Simulation summary

Within r2SCAN, monoclinic CrAu8Zn2 (C2/m) is found to have a mean Bader charge (Cr) of 1.02 e, a mean Bader charge (Au) of -0.30 e and a mean Bader charge (Zn) of 0.68 e.

rhombohedral Ba8BiAs3I4 (R-3m) was studied in r²SCAN+rVV10, where its mean Bader charge (Ba) equals 1.35 e, its mean Bader charge (Bi) equals -1.78 e, its mean Bader charge (As) equals -1.89 e and its mean Bader charge (I) equals -0.83 e.

monoclinic copper(II) tetracyanoborate (C2/m) was studied in r²SCAN+rVV10, where its mean Bader charge (Cu) equals 1.35 e, its mean Bader charge (B) equals 2.14 e, its mean Bader charge (C) equals 0.61 e and its mean Bader charge (N) equals -1.32 e.

tetragonal Ni9Si4B2 (I-42m) was studied in r2SCAN, where its mean Bader charge (Ni) equals -0.19 e, its mean Bader charge (Si) equals 0.53 e and its mean Bader charge (B) equals -0.22 e.

Within r2SCAN, rhombohedral Rb2NaNp3O12 (R-3m) is found to have a mean Bader charge (Rb) of 0.93 e, a mean Bader charge (Na) of 0.90 e, a mean Bader charge (Np) of 2.96 e and a mean Bader charge (O) of -0.97 e.

Within r2SCAN, monoclinic Na3U2VSe6 (C2/m) is found to have a mean Bader charge (Na) of 0.86 e, a mean Bader charge (U) of 1.90 e, a mean Bader charge (V) of 1.27 e and a mean Bader charge (Se) of -1.28 e.

rhombohedral BaYMg17 (R3m) was studied in r2SCAN, where its mean Bader charge (Ba) equals 1.02 e and its mean Bader charge (Y) equals 1.32 e.

tetragonal Y2Ni3CuP4 (P-4m2) was studied in r2SCAN, where its mean Bader charge (Y) equals 1.78 e, its mean Bader charge (Ni) equals -0.14 e, its mean Bader charge (Cu) equals 0.10 e and its mean Bader charge (P) equals -0.81 e.

Within r2SCAN, orthorhombic V11Ga (Immm) is found to have a mean Bader charge (V) of 0.10 e and a mean Bader charge (Ga) of -1.06 e.

Within r2SCAN, monoclinic La5Cu2Zn5 (C2/m) is found to have a mean Bader charge (La) of 1.23 e, a mean Bader charge (Cu) of -0.85 e and a mean Bader charge (Zn) of -0.89 e.

cubic MoMn5 (F-43m) was studied in r2SCAN, where its mean Bader charge (Mo) equals 0.12 e and its mean Bader charge (Mn) equals -0.02 e.

Mn13Al4Sb2Si2O28 (C2/m) was studied in r²SCAN+U, where its mean Bader charge (Mn) equals 1.53 e, its mean Bader charge (Al) equals 2.56 e, its mean Bader charge (Sb) equals 3.03 e, its mean Bader charge (Si) equals 3.31 e and its mean Bader charge (O) equals -1.53 e.

rhombohedral RbTlB2Br8 (R-3) was studied in r²SCAN+rVV10, where its mean Bader charge (Rb) equals 0.87 e, its mean Bader charge (Tl) equals 0.75 e, its mean Bader charge (B) equals 1.53 e and its mean Bader charge (Br) equals -0.59 e.

tetragonal AgAu5Zn (P4/mmm) was studied in r2SCAN, where its mean Bader charge (Ag) equals 0.30 e, its mean Bader charge (Au) equals -0.19 e and its mean Bader charge (Zn) equals 0.64 e.

Within r2SCAN, monoclinic Rb3NaIr2O8 (C2/m) is found to have a mean Bader charge (Rb) of 0.88 e, a mean Bader charge (Na) of 0.90 e, a mean Bader charge (Ir) of 1.97 e and a mean Bader charge (O) of -0.93 e.

Y2Ni4Ga3 (Cmce) was studied in r2SCAN, where its mean Bader charge (Y) equals 1.62 e, its mean Bader charge (Ni) equals -0.68 e and its mean Bader charge (Ga) equals -0.18 e.

Ag7Te3S (Cm) was studied in r2SCAN, where its mean Bader charge (Ag) equals 0.23 e, its mean Bader charge (Te) equals -0.29 e and its mean Bader charge (S) equals -0.75 e.

Within r2SCAN, orthorhombic SrMg2In3 (Cmcm) is found to have a mean Bader charge (Sr) of 1.36 e, a mean Bader charge (Mg) of 1.39 e and a mean Bader charge (In) of -1.38 e.

MnPd2Pt8 (C2/m) was studied in r2SCAN, where its mean Bader charge (Mn) equals 1.13 e, its mean Bader charge (Pd) equals 0.12 e and its mean Bader charge (Pt) equals -0.17 e.

Pu3SnH (Pm-3m) was studied in r2SCAN, where its mean Bader charge (Pu) equals 0.73 e, its mean Bader charge (Sn) equals -1.52 e and its mean Bader charge (H) equals -0.68 e.

Within r²SCAN+rVV10, Cs2Hg2PtBr8 (C2/m) is found to have a mean Bader charge (Cs) of 0.85 e, a mean Bader charge (Hg) of 0.72 e, a mean Bader charge (Pt) of 0.32 e and a mean Bader charge (Br) of -0.43 e.

Within r2SCAN, Y2Sc3 (I4/mmm) is found to have a mean Bader charge (Y) of 0.30 e.

tetragonal thorium tetraboride (P4/mbm) was studied in r2SCAN, where its mean Bader charge (Th) equals 1.89 e and its mean Bader charge (B) equals -0.47 e.

EuAg2SnSe4 (I222) was studied in r²SCAN+rVV10, where its mean Bader charge (Ag) equals 0.29 e, its mean Bader charge (Eu) equals 1.53 e, its mean Bader charge (Sn) equals 1.26 e and its mean Bader charge (Se) equals -0.84 e.

Bi2TaO5F (Pca21) was studied in r2SCAN, where its mean Bader charge (Bi) equals 2.02 e, its mean Bader charge (Ta) equals 3.03 e, its mean Bader charge (O) equals -1.25 e and its mean Bader charge (F) equals -0.82 e.

rhombohedral Zr2Co3Zn (R-3m) was studied in r2SCAN, where its mean Bader charge (Zr) equals 1.33 e, its mean Bader charge (Co) equals -0.69 e and its mean Bader charge (Zn) equals -0.58 e.

C17H16N2O4S (P-1) was studied in r²SCAN+rVV10, where its mean Bader charge (C) equals 0.33 e, its mean Bader charge (H) equals 0.09 e, its mean Bader charge (O) equals -1.19 e, its mean Bader charge (N) equals -1.32 e and its mean Bader charge (S) equals 0.34 e.

rhombohedral Ti2Pt3Cu3 (R32) was studied in r2SCAN, where its mean Bader charge (Ti) equals 1.58 e, its mean Bader charge (Pt) equals -1.06 e and its mean Bader charge (Cu) equals 0.01 e.

Within r2SCAN, rhombohedral FrSeF6 (R-3m) is found to have a mean Bader charge (Fr) of 0.98 e, a mean Bader charge (Se) of 2.78 e and a mean Bader charge (F) of -0.63 e.

tetragonal MgIn2Sn2 (P4/mbm) was studied in r2SCAN, where its mean Bader charge (Mg) equals 1.41 e, its mean Bader charge (In) equals 0.06 e and its mean Bader charge (Sn) equals -0.76 e.

triclinic C14H20CoN10O8 (P-1) was studied in r²SCAN+rVV10, where its mean Bader charge (Co) equals 1.47 e, its mean Bader charge (C) equals 1.00 e, its mean Bader charge (O) equals -1.28 e, its mean Bader charge (N) equals -1.31 e and its mean Bader charge (H) equals 0.40 e.

Within r2SCAN, RbGeIO6 (P312) is found to have a mean Bader charge (Rb) of 0.91 e, a mean Bader charge (Ge) of 2.53 e, a mean Bader charge (I) of 3.60 e and a mean Bader charge (O) of -1.17 e.